Computed values

- sodium niobium oxide (Na3NbO4) in C2: r2SCAN+rVV10 highest Γ-point phonon frequency without LO–TO splitting 764 cm-1, wavenumber of the most intense Raman band in the 120–400 cm⁻¹ region 369 cm-1, scattering efficiency S of the strongest band at Raman shifts from 120 to 400 cm⁻¹ 15.9 10⁻⁹ per cm and steradian, combined scattering efficiency of all Raman peaks from 120 to 400 cm⁻¹ (longitudinal optical phonons omitted) 156.0 10⁻⁹ per cm and steradian, Raman area ratio A_peak/A_total (strongest peak within 120–400 cm⁻¹ over full spectrum) 4 %
- Li8BaZn in R-3m: DFT (r2SCAN) total magnetic moment per atom 0.00 Bohr magnetons per atom